DFT results

We ran PBE0 on monoclinic LuCd₂SbO₆ (C2/m) and found that its onset of strong absorption (10 per μm) is 4.959 eV, its reflectance at 589 nm is 10.34 %, its refractive index at 589 nm is 1.948, its extinction coefficient at 589 nm is 0.000, its refractive index at 193 nm is 2.223 and its extinction coefficient at 193 nm is 0.338. We ran r2SCAN on tetragonal VNb₅HfN₇ (I4mm) and found that its volume is 10.7 Å³/atom.